Computed values

As<sub>2</sub>NNi<sub>2</sub>Sr<sub>2</sub> [#12], Sn-on-As substitution, 1 of 8 replaced; DFT (PBEsol); density of states within about 0.4 eV of the Fermi level 0.592 states/eV per atom
Al<sub>5</sub>Co<sub>4</sub>Ir [#123]; r2SCAN meta-GGA; density of states within about 0.2 eV of the Fermi level 0.404 states/eV per atom
AsLi<sub>6</sub>Sb [#187], (11-20) face, d<sub>slab</sub> = 6.7 Å; DFT (PBEsol); surface energy 0.67 J/m2
IrSr<sub>2</sub>Zn [#160], neutral Ir on the Zn site, 28-atom host supercell; r²SCAN+SOC; density of states within about 0.4 eV of the Fermi level 0.607 states/eV per atom
Tl3WO3F3 [R3]; DFT-LDA; volume 16.9 Å³/atom
InMg<sub>5</sub>Rh<sub>4</sub> [#123], (1 1 0) face, d<sub>slab</sub> = 4.4 Å; DFT (PBEsol); surface energy 1.42 J/m2
BiO<sub>6</sub>Sr<sub>3</sub> [#148], Sb-on-Bi substitution, 1 of 4 replaced; DFT (PBEsol); density of states within about 0.4 eV of the Fermi level 1.004 states/eV per atom
Mn<sub>4</sub>Sb<sub>3</sub>Sn [#187], Pb-on-Sn substitution, 1 of 4 replaced; r2SCAN meta-GGA; density of states within about 0.4 eV of the Fermi level 0.405 states/eV per atom; spin polarisation near the Fermi level 10.41 %; net spin moment of the cell 57.88 μB; largest spin moment on one atom 3.959 μB
L21 AlCu<sub>2</sub>Sc, (1 1 0) face, d<sub>slab</sub> = 8.7 Å; SOGGA; surface energy 1.76 J/m2
half-Heusler GePtTi, Lu-on-Pt substitution, 25% Lu substitution; r2SCAN meta-GGA (remark: doubtful: the cell's symmetry or starting geometry may have kept it from a lower structure); mean distance from the doped site to its 8 nearest neighbours 3.128 Å; change in volume per atom 17.04 %
NbWGe2Si2 [P4mm], neutral Si vacancy (next to 1 Ge, 1 Nb, 4 Si and 4 W), 24-atom cell; r2SCAN meta-GGA; density of states within about 0.4 eV of the Fermi level 0.363 states/eV per atom
Cd<sub>2</sub>Te<sub>5</sub>Zn<sub>3</sub> [#8], Ga-on-Cd substitution (site 2 of 2), 1 of 6 replaced; r²SCAN+D3(BJ); substitution energy 1.28 eV
TaV2Ge6 [C222], (001) surface, 13.2 Å film; r2SCAN meta-GGA; net magnetic moment 0.27 μB/atom
MoSi2-type Ti2Pd [I4/mmm], Mn substituting for Pd, 1 in 9; r²SCAN+rVV10 (remark: doubtful); substitution energy 1.42 eV
Au<sub>3</sub>Hf<sub>3</sub>Ir<sub>2</sub> [#189], Li-on-Au substitution, 1 of 9 replaced; r2SCAN meta-GGA (remark: doubtful); density of states within about 0.4 eV of the Fermi level 0.452 states/eV per atom
HLiPd [#123], (1 1 0) face, d<sub>slab</sub> = 21.4 Å; r²SCAN-L (remark: doubtful: it includes the strain energy of another functional's geometry); surface energy 0.89 J/m2